DFT results

Within the study of doping limits (r²SCAN, against HSE06's band edges), BaY$_2$O$_4$ [Pnma] is found to have an n-type doping limit below the CBM of 0.11 eV and a p-type doping limit above the VBM of 0.70 eV. Within r2SCAN, K$_4$CrO$_4$ [P$\bar{1}$] (remark: the magnetic order is undecided) is found to have a magnetization M of 0.0 μ_B/atom. PuFeAl$_4$ [Pmma] was studied in r2SCAN, where its minimum anti-site pair energy equals 1.80 eV. Within r²SCAN, against HSE06's band edges, a Be atom occupying an Al lattice site (Be$_{\mathrm{Al}}$) in Al$_2$GeTe [I$\bar{4}$2d] is found to have an acceptor ionization energy of 0.07 eV and a trap depth of the deepest defect level, relative to the nearest band edge of 0.07 eV. The (0001) facet of Gd$_2$SeBr$_2$ [R$\bar{3}$m] was studied in r²SCAN+D4, where its workfunction equals 3.8 eV. Within r²SCAN+rVV10, Hg5Te4S [P3m1] is found to have a magnetization M of 0.0 μ_B/atom. The (1 1 0) facet of Ru$_2$NbSi [Fm$\bar{3}$m] was studied in r2SCAN, where its workfunction equals 4.3 eV. Ba$_2$V$_3$O$_9$ [P2$_1$] was studied in r²SCAN+U, where its bulk modulus K equals 54 GPa. The (0 0 1) facet of MgZr$_2$O$_5$ [Cmcm] was studied in r2SCAN, where its E$_{surf}$ equals 1.1 J/m2. The (1 1 0) facet of SrAuO$_2$ [C2/m] was studied in r2SCAN, where its E$_{surf}$ equals 0.8 J/m2. The (011) surface of Cr3Ir7 [Amm2] was studied in r2SCAN, where its E$_{surf}$ equals 3.0 J/m2. Ca$_{23}$CuHf$_4$O$_{32}$ [Cm] was studied in r²SCAN0, where its calculated density equals 4.30 g cm⁻³ and its energy above the convex hull of competing phases equals 34 meV/atom. Within r2SCAN, Hf$_3$O$_3$N$_2$ [Cmcm] is found to have a calculated density of 9.10 g cm⁻³, an energy above the convex hull of competing phases of 25 meV/atom and a cohesive energy per atom of 7.61 eV atom⁻¹. Hf$_{36}$ZrSi$_{17}$C$_{18}$ [P$\bar{6}$m2] was studied in r2SCAN, where its magnetization M equals 0.0 μ_B/atom. La3SnO6 [R-3] was studied in r2SCAN, where its electron polaron level depth (E$_{CBM}$ − ε$_{pol}$) equals 2.41 eV, its electron self-trapping energy equals 1.33 eV and its Sn-site electron polaron level below the conduction band edge equals 2.41 eV. Within PBEsol, SbO(PO4) [C2/c] is found to have a bulk modulus K of 90 GPa. In$_8$Te$_3$Se$_{16}$S [I4/m] was studied in r²SCAN+rVV10, where its volume equals 28 Å³ per atom. A Zn-on-Se antisite (Zn$_{\mathrm{Se}}$) in Mg$_3$ZnSe$_4$ [P$\bar{4}$3m] was studied in the study of a defect in DD-RSH-CAM (with r²SCAN+rVV10's lattice and size correction), where its DD-RSH-CAM donor ionization energy equals 1.14 eV, its acceptor charge transition level (CTL) of the defect above E$_V$ in DD-RSH-CAM equals 3.84 eV and its depth of the deepest CTL from the closest band edge (DD-RSH-CAM functional) equals 1.50 eV. Within r2SCAN, Nb$_4$VSi$_3$ [I4/mcm] is found to have a volume of 15 Å³ per atom. stannite CuZn2InS4 [I-42m] was studied in r²SCAN+rVV10, where its (001) surface energy (lowest-energy termination) equals 0.889 J/m2. TiTa4S10 [R3m] was studied in r²SCAN+rVV10 (remark: the magnetic order is undecided), where its largest atom-resolved magnetic moment equals 0.30 Bohr magnetons, its net magnetization equals 0.11 T, its magnitude of the spin polarization at the Fermi level equals 47 % and its ferromagnetic stabilization energy relative to the lowest competing magnetic order equals 0.0 meV per magnetic atom. Within the study of adsorption in HSE06 (starting from r²SCAN's structures), the (1 0 0) facet of K$_2$U$_3$Te$_4$O$_{18}$ [P$\bar{1}$] is found to have an energy of adsorption of CO from the Heyd–Scuseria–Ernzerhof (HSE06) functional of -0.07 eV. Zr5Fe4As4 [R3m] was studied in r2SCAN, where its calculated density equals 7.20 g cm⁻³, its energy above the convex hull of competing phases equals 419 meV/atom, its cohesive energy per atom equals 4.96 eV atom⁻¹ and its N(E$_F$) equals 0.56 per eV per atom. The (1 2 0) facet of Ga$_2$Sn$_2$O$_7$ [P2$_1$/c] was studied in band alignment in G0W0 (on r²SCAN's bands), where its ionization energy (G0W0) equals 9.08 eV and its E$_{vac}$ − E$_{CBM}$ (G0W0, most stable face) equals 5.20 eV. Within r²SCAN+rVV10, the (0 0 1) facet of Ba$_3$CdO [I4/mcm] is found to have an E$_{surf}$ of 0.5 J/m2. Within r²SCANh, PbMg$_8$Cd$_7$O$_{16}$ [P$\bar{1}$] is found to have a calculated SOC-corrected band gap of 2.27 eV, a calculated density of 6.60 g cm⁻³ and an energy above the convex hull of competing phases of 109 meV/atom. Within a fit to the RPA's screening (on r²SCAN's bands), Ag$_3$TaSe$_4$ [P$\bar{4}$3m] is found to have a reciprocal screening length of 1.18 Å⁻¹. Si$_2$Te [Cmcm] was studied in r²SCAN+rVV10, where its volume equals 26 Å³ per atom. The (0001) facet of MgNiIn [P6$_3$/mmc] (ISPIN = 1) was studied in r2SCAN, where its E$_{surf}$ equals 1.0 J/m2. Within r²SCAN+rVV10, K$_3$SbS$_3$ [P2$_1$3] is found to have a calculated density of 2.69 g cm⁻³, an energy above the convex hull of competing phases of -107 meV/atom and a cohesive energy per atom of 3.29 eV atom⁻¹. Within r²SCAN+rVV10, a neutral Se vacancy in zinc-blende CdSe [F-43m] (Se-rich) is found to have an energy of formation of 3.0 eV. Within r²SCAN+U, LiMnBO3 [P-6] is found to have an enthalpy of formation of -2.4 eV atom⁻¹.